First-principles data

bixbyite yttrium oxide, oxygen vacancy adjacent to silicon replacing yttrium (VO–SiY), charge 0, spin 1/2, on the Y site with 6 O at a mean 2.28 Å, about C1 symmetry, nucleus: Y with 5 O at 2.14 to 2.36 Å, 3.83 Å from the atom with the most spin
functional: PBEsol on HSE06 geometries
remark: this charge is never the stable one
net spin on the atom (in its Voronoi cell): 0.048 electrons

zinc-blende GaAs (space group F-43m), As on Ga's site next to Be on Ga's site, charge 0, spin 1/2, about Cs symmetry, nucleus: Ga with 4 As at 2.45 to 2.46 Å, 14.16 Å from the atom with the most spin
functional: DD-PBE0 on HSE06 geometries
net spin on the atom (in its Voronoi cell): 0.005 electrons

monoclinic zirconia (space group P21/c), yttrium replacing zirconium adjacent to fluorine replacing oxygen (YZr–FO), charge -1, spin 1/2, on the O site with 3 Zr at a mean 2.09 Å, about C1 symmetry, nucleus: Zr with 7 O at 2.05 to 2.29 Å, 5.71 Å from the atom with the most spin
functional: PBEsol on HSE06 geometries
net spin on the atom (in its Voronoi cell): 0.014 electrons

o-hafnium oxide (space group Pca21), tantalum replacing hafnium (TaHf), charge -1, spin 1, about C1 symmetry, nucleus: Hf with 7 O at 2.05 to 2.26 Å, 3.51 Å from the atom with the most spin
functional: PBEsol on HSE06 geometries
remark: the electron may be partly the host's own
net spin on the atom (in its Voronoi cell): 0.013 electrons

beta-silicon nitride, rhenium replacing silicon (ReSi), charge +1, spin 1, about Cs symmetry, nucleus: Re with 4 N at 1.85 to 1.94 Å, part of the defect and with the most spin
functional: DD-PBE0 on HSE06 geometries
net spin on the atom (in its Voronoi cell): 1.345 electrons

3C-silicon carbide (space group F-43m), platinum replacing silicon (PtSi), 3C polytype, charge -1, spin 3/2, about Td symmetry, nucleus: Si with 4 C at 1.87 to 1.89 Å, 6.17 Å from the atom with the most spin, mean of 12 alike
functional: r2SCAN on HSE06 geometries
net spin on the atom (in its Voronoi cell): 0.005 electrons

diamond cubic silicon (space group Fd-3m), interstitial nitrogen adjacent to substitutional bismuth (N_i–Bi_Si), charge +1, spin 1/2, about Cs symmetry, nucleus: Si with 4 Si at 2.34 to 2.36 Å, 5.73 Å from the atom with the most spin, mean of 2 alike
functional: DD-PBE0 on HSE06 geometries
remark: sensitive to the k-mesh
net spin on the atom (in its Voronoi cell): 0.010 electrons

zincblende Si0.5Ge0.5, tantalum replacing silicon (TaSi), an ordered alloy, charge -1, spin 1, about Td symmetry, nucleus: Si with 4 Ge at 2.40 Å, 6.8 Å from the atom with the most spin, mean of 12 alike
functional: DD-PBE0 on HSE06 geometries
net spin on the atom (in its Voronoi cell): 0.001 electrons

rutile SnO2 (space group P42/mnm), Os on Sn's site, charge +1, spin 3/2, about D2h symmetry, nucleus: Os with 6 O at 1.96 to 1.98 Å, part of the defect and with the most spin
functional: r2SCAN on HSE06 geometries
net spin on the atom (in its Voronoi cell): 2.014 electrons

ordered Hf0.5Zr0.5O2 (space group Pc), yttrium replacing hafnium adjacent to aluminum replacing zirconium (YHf–AlZr), polar orthorhombic phase, Hf and Zr in alternate (001) planes, charge -1, spin 1/2, about C1 symmetry, nucleus: Y with 7 O at 2.14 to 2.43 Å, part of the defect, 2.43 Å from the atom with the most spin
functional: DD-PBE0 on HSE06 geometries
remark: this charge is never the stable one
net spin on the atom (in its Voronoi cell): -0.003 electrons

zinc-blende GaP (space group F-43m), Mg on Ga's site next to Zn on Ga's site, charge -1, spin 1/2, about Cs symmetry, nucleus: Ga with 4 P at 2.32 to 2.37 Å, 2.32 Å from the atom with the most spin, mean of 2 alike
functional: HSE06
remark: probably depends on the cell's size
net spin on the atom (in its Voronoi cell): -0.001 electrons
net s spin on the atom (in its PAW sphere): -0.003 electrons
net p spin on the atom (in its PAW sphere): -0.006 electrons
net d spin on the atom (in its PAW sphere): 0.008 electrons

hexagonal lanthanum oxide (space group P-3m1), oxygen vacancy adjacent to zirconium replacing lanthanum (VO–ZrLa), charge +2, spin 1/2, on the O site with 4 La at a mean 2.39 Å, about C3v symmetry, nucleus: La with 6 O at 2.36 to 2.65 Å, with the most spin, mean of 3 alike
functional: DD-PBE0 on HSE06 geometries
net spin on the atom (in its Voronoi cell): 0.198 electrons

Si2N2O (space group Cmc21), C on N's site next to N on O's site, charge -1, spin 1/2, about C1 symmetry, nucleus: Si with 1 O at 1.63 Å, 2 N at 1.72 to 1.74 Å and 1 C at 1.79 Å, 1.79 Å from the atom with the most spin
functional: r2SCAN on HSE06 geometries
net spin on the atom (in its Voronoi cell): 0.017 electrons

α-quartz silica, zirconium replacing silicon adjacent to zirconium replacing silicon (ZrSi–ZrSi), charge -1, spin 1/2, about C1 symmetry, nucleus: Si with 4 O at 1.58 to 1.63 Å, 5.15 Å from the atom with the most spin
functional: HSE06
remark: a lower, rearranged state exists
net spin on the atom (in its Voronoi cell): 0.004 electrons
net s spin on the atom (in its PAW sphere): 0.001 electrons
net p spin on the atom (in its PAW sphere): 0.002 electrons
net d spin on the atom (in its PAW sphere): 0.001 electrons